First-principles data

| Formula | Space group | System | Theory | Remark | Result |
|---|---|---|---|---|---|
| Nb2AsP (0 1 0) | Cm, monoclinic | 5.1 Å film | PBE | - | average nearest-neighbor distance ⟨d_NN⟩ 2.487 angstrom; film thickness (nucleus to nucleus) 3.795 angstrom; smallest interatomic separation 2.396 angstrom |
| ScCoTe (1 1 0) | F-43m, cubic | 8.4 Å film | PBEsol | - | average nearest-neighbor distance ⟨d_NN⟩ 2.474 angstrom; film thickness (nucleus to nucleus) 6.586 angstrom; smallest interatomic separation 2.346 angstrom |
| hexagonal MoP (11-20) | - | 4.9 Å film | PBE | - | average nearest-neighbor distance ⟨d_NN⟩ 2.411 angstrom; film thickness (nucleus to nucleus) 3.728 angstrom; smallest interatomic separation 2.352 angstrom |
| wurtzite CdS (11-20) | P63mc, hexagonal | 8.3 Å film | PBEsol | - | average nearest-neighbor distance ⟨d_NN⟩ 2.469 angstrom; film thickness (nucleus to nucleus) 6.517 angstrom; smallest interatomic separation 2.443 angstrom |
| LaAl2Ge2 | P-3m1 | (11-20) surface, 6.5 Å film | PBE | - | average nearest-neighbor distance ⟨d_NN⟩ 2.664 angstrom; film thickness (nucleus to nucleus) 4.657 angstrom; smallest interatomic separation 2.549 angstrom |
| TiNi2Al3 | P-3m1 | (10-10) surface, 4.8 Å film | PBE | - | average nearest-neighbor distance ⟨d_NN⟩ 2.435 angstrom; film thickness (nucleus to nucleus) 3.711 angstrom; smallest interatomic separation 2.358 angstrom |
| MgLa2TiO6 | P21/c | (010) surface, 11.3 Å film | PBE | - | average nearest-neighbor distance ⟨d_NN⟩ 2.044 angstrom; film thickness (nucleus to nucleus) 10.38 angstrom; smallest interatomic separation 1.836 angstrom |
| TiCoSi (1 0 0) | Pnma, orthorhombic | 6.1 Å film | PBEsol | - | average nearest-neighbor distance ⟨d_NN⟩ 2.284 angstrom; film thickness (nucleus to nucleus) 5.767 angstrom; smallest interatomic separation 2.175 angstrom |
| Li2MnFeAs2O8 | Pmc21, orthorhombic | - | PBE | not the ground state; doubtful | average nearest-neighbor distance ⟨d_NN⟩ 1.834 angstrom |
| Fe3NiB2 | Fmm2 | (110) surface, 5.3 Å film | LDA | - | average nearest-neighbor distance ⟨d_NN⟩ 2.021 angstrom; film thickness (nucleus to nucleus) 4.487 angstrom; smallest interatomic separation 1.936 angstrom |
| PdTe2 | Pa-3 | (001) surface, 6.6 Å film | PBE | - | average nearest-neighbor distance ⟨d_NN⟩ 2.718 angstrom; film thickness (nucleus to nucleus) 5.173 angstrom; smallest interatomic separation 2.716 angstrom |
| RuCuAl2 (1 1 0) | Cmme, orthorhombic | 8.7 Å film | PBE | - | average nearest-neighbor distance ⟨d_NN⟩ 2.525 angstrom; film thickness (nucleus to nucleus) 6.684 angstrom; smallest interatomic separation 2.489 angstrom |
| WMoSi4 (1 0 0) | C2/m, monoclinic | 15.7 Å film | PBEsol | - | average nearest-neighbor distance ⟨d_NN⟩ 2.560 angstrom; film thickness (nucleus to nucleus) 14.16 angstrom; smallest interatomic separation 2.511 angstrom |
| Ga4N3Cl3 | Cm, monoclinic | sheet, 1 layer | PBE+D3(BJ) | - | average nearest-neighbor distance ⟨d_NN⟩ 1.970 angstrom; thickness excluding van der Waals radii 5.652 angstrom; length of lattice vector a 3.286 angstrom; lattice parameter b 16.29 angstrom |
| Ta2NbN3 (10-10) | P-62m, hexagonal | 4.4 Å film | PBE | - | average nearest-neighbor distance ⟨d_NN⟩ 2.110 angstrom; film thickness (nucleus to nucleus) 2.786 angstrom; smallest interatomic separation 2.057 angstrom |
| Al4Ta3NbTe16 | - | sheet | PBEsol | - | average nearest-neighbor distance ⟨d_NN⟩ 2.757 angstrom; thickness excluding van der Waals radii 3.512 angstrom; length of lattice vector a 13.78 angstrom; lattice parameter b 14.33 angstrom; average distance d_avg from Nb to the 6 nearest atoms 2.787 angstrom; average distance d_avg from Ta to the 6 nearest atoms 2.779 angstrom |
| RhCuF8 | Imm2 | (100) surface, 9.3 Å film | LDA | - | average nearest-neighbor distance ⟨d_NN⟩ 1.787 angstrom; film thickness (nucleus to nucleus) 8.791 angstrom; smallest interatomic separation 1.708 angstrom |
| quartz (SiO2) | P3221, trigonal | (0001) surface plane, 14.7 Å film | PBE | doubtful | average nearest-neighbor distance ⟨d_NN⟩ 1.619 angstrom |
| ReRu3 (0001) | P63/mmc, hexagonal | 4.3 Å film | PBEsol | - | average nearest-neighbor distance ⟨d_NN⟩ 2.498 angstrom; film thickness (nucleus to nucleus) 1.990 angstrom; smallest interatomic separation 2.498 angstrom |
| orthorhombic GeS | Pnma | sheet, 2 layers | rev-vdW-DF2 | - | average nearest-neighbor distance ⟨d_NN⟩ 2.435 angstrom; thickness excluding van der Waals radii 7.907 angstrom; avg. interlayer spacing 5.290 angstrom |
| ZB GaAs (1 1 0) | - | 10.1 Å film | PBEsol | - | average nearest-neighbor distance ⟨d_NN⟩ 2.450 angstrom; film thickness (nucleus to nucleus) 8.520 angstrom; smallest interatomic separation 2.432 angstrom |
| millerite (NiS) | - | (11-20) surface plane, 14.1 Å film | PBEsol | - | average nearest-neighbor distance ⟨d_NN⟩ 2.195 angstrom; film thickness (nucleus to nucleus) 12.76 angstrom; smallest interatomic separation 2.165 angstrom |
| VAl (1 1 0) | P4/mmm, tetragonal | 11.3 Å film | PBE | - | average nearest-neighbor distance ⟨d_NN⟩ 2.631 angstrom; film thickness (nucleus to nucleus) 9.545 angstrom; smallest interatomic separation 2.560 angstrom |
| Ta2NbC2Si (1 1 0) | I4mm, tetragonal | 6.6 Å film | PBE | - | average nearest-neighbor distance ⟨d_NN⟩ 2.194 angstrom; film thickness (nucleus to nucleus) 5.749 angstrom; smallest interatomic separation 2.073 angstrom |